## Zr₃PdPt₂ZnAl₂ (No. 38)
DFT-r2SCAN results
interband imaginary permittivity ε″ at 0.5 eV: 23
interband imaginary permittivity ε″ at 0.75 eV: 32
interband imaginary permittivity ε″ at 1 eV: 28
interband imaginary permittivity ε″ at 1.25 eV: 24
interband imaginary permittivity ε″ at 1.5 eV: 25
interband imaginary permittivity ε″ at 2 eV: 30

## Zr8NbBi2 (C2/m)
DFT-r2SCAN results
interband imaginary permittivity ε″ at 3 eV: 16
interband imaginary permittivity ε″ at 5 eV: 11

## BaAuZn (No. 12)
DFT-r2SCAN results
interband imaginary permittivity ε″ at 3 eV: 6.2
interband imaginary permittivity ε″ at 5 eV: 4.5

## Ba₂AgZn₄Ge₃ (No. 115)
DFT-r2SCAN results
interband imaginary permittivity ε″ at 0.5 eV: 39
interband imaginary permittivity ε″ at 0.75 eV: 22
interband imaginary permittivity ε″ at 1 eV: 26
interband imaginary permittivity ε″ at 1.25 eV: 21
interband imaginary permittivity ε″ at 1.5 eV: 19
interband imaginary permittivity ε″ at 2 eV: 23

## SrPdIn (No. 12)
DFT-r2SCAN results
interband imaginary permittivity ε″ at 3 eV: 6.6
interband imaginary permittivity ε″ at 5 eV: 4.1

## Ni₄Rh₃ (No. 139)
DFT-r2SCAN results
interband imaginary permittivity ε″ at 0.5 eV: 104
interband imaginary permittivity ε″ at 0.75 eV: 75
interband imaginary permittivity ε″ at 1 eV: 60
interband imaginary permittivity ε″ at 1.25 eV: 50
interband imaginary permittivity ε″ at 1.5 eV: 40
interband imaginary permittivity ε″ at 2 eV: 24

## Sn₂GeAsP₂ (No. 42)
DFT-r2SCAN results
interband imaginary permittivity ε″ at 0.5 eV: 37
interband imaginary permittivity ε″ at 0.75 eV: 18
interband imaginary permittivity ε″ at 1 eV: 7.0
interband imaginary permittivity ε″ at 1.25 eV: 4.1
interband imaginary permittivity ε″ at 1.5 eV: 6.0
interband imaginary permittivity ε″ at 2 eV: 18

## Mg3AgZn (Cmcm)
DFT-r2SCAN results
interband imaginary permittivity ε″ at 0.5 eV: 54
interband imaginary permittivity ε″ at 0.75 eV: 35
interband imaginary permittivity ε″ at 1 eV: 49
interband imaginary permittivity ε″ at 1.25 eV: 39
interband imaginary permittivity ε″ at 1.5 eV: 43
interband imaginary permittivity ε″ at 2 eV: 14

## Ti₆Sn₂C (No. 225)
DFT-r2SCAN results
interband imaginary permittivity ε″ at 0.5 eV: 118
interband imaginary permittivity ε″ at 0.75 eV: 29
interband imaginary permittivity ε″ at 1 eV: 30
interband imaginary permittivity ε″ at 1.25 eV: 22
interband imaginary permittivity ε″ at 1.5 eV: 22
interband imaginary permittivity ε″ at 2 eV: 18

## Ca8LaPt6 (R-3)
DFT-r2SCAN results
interband imaginary permittivity ε″ at 3 eV: 12
interband imaginary permittivity ε″ at 5 eV: 5.6

## La₄N₂BrCl (No. 187)
DFT-r2SCAN results
interband imaginary permittivity ε″ at 0.5 eV: 40
interband imaginary permittivity ε″ at 0.75 eV: 31
interband imaginary permittivity ε″ at 1 eV: 27
interband imaginary permittivity ε″ at 1.25 eV: 16
interband imaginary permittivity ε″ at 1.5 eV: 15
interband imaginary permittivity ε″ at 2 eV: 6.5

## LaZn₃Al (No. 67)
DFT-r2SCAN results
interband imaginary permittivity ε″ at 0.5 eV: 51
interband imaginary permittivity ε″ at 0.75 eV: 42
interband imaginary permittivity ε″ at 1 eV: 26
interband imaginary permittivity ε″ at 1.25 eV: 20
interband imaginary permittivity ε″ at 1.5 eV: 18
interband imaginary permittivity ε″ at 2 eV: 20